r2SCAN on HSE06 geometries predicts that As on N's site next to Zn on Ga's site in wurtzite GaN (space group P63mc) (charge 0, spin 1/2, about Cs symmetry, nucleus: Ga with 3 N at 1.92 to 1.94 Å and 1 As at 2.28 Å, 2.28 Å from the atom with the most spin, mean of 2 alike) (remark: the isotropic part lacks core polarization; in a test radical the isotropic part was over 25% off the all-electron value) has an A_iso(⁶⁹Ga) of -40.2 MHz and a ⁶⁹Ga anisotropic hyperfine parameter b (A∥ = a + 2b) of 3.35 MHz.

r2SCAN on HSE06 geometries gives the complex formed by Li on the Ga site and Si on the Ga site in monoclinic gallia (charge +1, spin 1, on the Ga site with 4 O at a mean 1.84 Å and the Ga site with 4 O at a mean 1.84 Å, about C1 symmetry, nucleus: Ga with 4 O at 1.82 to 1.90 Å, 3.52 Å from the atom with the most spin) (remark: the isotropic part lacks core polarization; in a test radical the isotropic part was over 25% off the all-electron value) an A_iso(⁶⁹Ga) of -40.7 MHz and a ⁶⁹Ga anisotropic hyperfine parameter b (A∥ = a + 2b) of 0.74 MHz.